First-principles data

* Bi14O16(SO2)(SO4)4 (C2, monoclinic): HSE computed electronic band gap 2.09 eV
* CdI2 (P-3m1): r2SCAN+rVV10 hole effective mass mh* in the (001) plane 1.2 m_0, hole effective mass along [001] 3.2 m_0
* Sr6Ge2ON (P21/c, monoclinic): r2SCAN+rVV10 volume per atom 26.1 A^3/atom
* SrHfWO6 (P-31c, trigonal): r2SCAN + spin-orbit coupling SOC-induced valence-band spin splitting 0.00 meV, valence-band spin-splitting coefficient α 0.00 eV Å, energy separation of the spin-split conduction bands 0.00 meV, conduction band spin splitting parameter αc 0.00 eV Å